With r²SCAN, we obtain for Zn6Pt2Ir (No. 12) a reflectivity for light of wavelength 450 nm of 52 %, a reflectivity for light of wavelength 550 nm of 58 %, a reflectivity for light of wavelength 633 nm of 60 % and a reflectivity for light of wavelength 650 nm of 61 %.
With r²SCAN, we obtain for 121Sb Mössbauer spectroscopy of PuCe2Sb2N2 (No. 12) a Sb isomer shift relative to InSb of 0.28 mm/s, a signed quadrupole coupling constant (QCC) of Sb of -10.93 mm/s, a principal EFG component V_zz at the Sb site of 24.9 ×10²¹ V/m² and a Sb quadrupolar asymmetry parameter η_Q of 0.07.
With r²SCAN, we obtain for Ga5CuMo2 (No. 115) a modulus of rigidity of 100 GPa, a modulus of elasticity of 249 GPa, a Poisson ratio of 0.24, a density of 8.67 g/cm³, a bulk modulus (K) of 160 GPa and a universal anisotropy factor A_U of 0.30.
With r2SCAN+U+rVV10, we obtain for NiCs2BrCl6 (No. 139) a Ni quadrupolar coupling magnitude of 50.9 MHz, a highest zero-field quadrupole resonance frequency of the Ni nuclei of 25.4 MHz, a principal EFG component V_zz at the Br site of 117 ×10²¹ V/m², a Br quadrupolar asymmetry parameter η_Q of 0.00, a Br quadrupolar coupling magnitude of 876 MHz and a highest zero-field quadrupole resonance frequency of the Br nuclei of 438 MHz.
With r2SCAN+U, we obtain for Sr5Ca3Mn5Ti3O24 (P1) an energy above the convex hull of 31 meV/atom and a density of 5.09 g/cm³.
Calculations on SnInTa4C2 (No. 187) with r²SCAN yield a density of states at the Fermi energy including spin-orbit interaction of 0.40 per eV per atom.
Calculations on La3SbAsN (No. 11) with r2SCAN+rVV10 yield an As quadrupolar coupling magnitude of 14.1 MHz, a highest zero-field quadrupole resonance frequency of the As nuclei of 7.33 MHz, a principal EFG component V_zz at the N site of -1.25 ×10²¹ V/m², a N quadrupolar asymmetry parameter η_Q of 0.18, a N quadrupolar coupling magnitude of 0.617 MHz and a highest zero-field quadrupole resonance frequency of the N nuclei of 0.490 MHz.
Calculations on NaInAsO4F (No. 15) with r2SCAN shifted to the HSE06 gap yield a n (E ∥ c, λ = 589 nm) of 1.67, a refractive index at 589 nm normal to the bc plane of 1.69 and a real part of the refractive index for E ∥ b at 589 nm of 1.70.